First-principles data

With RPBE//rev-vdW-DF2, we obtain for the reaction TiI4* → TiI3* + I* on Si-terminated C54-TiSi2(111) precovered with 8.8 CH3 per nm² (1.36 nm² cell) (remark: the surface itself rearranges; the layer rearranges into a higher form than its reference, and a lower one may exist; may include a further rebuilding of the surface; the reactant is unbound in this method, so this means little) an activation barrier from the adsorbed reactant of 2.22 eV.
Calculations on CH3C(CH2)CH3* → CH3C(CH2)CH2* + H* on the Al-terminated NiAl(100) surface with optB88-vdW//rev-vdW-DF2 (remark: the same calculation in rev-vdW-DF2 missed its lab check) yield an activation barrier from the adsorbed reactant of 1.10 eV and an energy of the transition state relative to the gas-phase reactant of -0.57 eV.